[GGA-PBEsol] Zn₃Ca₂S₄Se (I-4m2): electron effective mass = 0.25 m_e
[LDA] GaTaO4 (Cmmm): electron effective mass = 0.62 m_e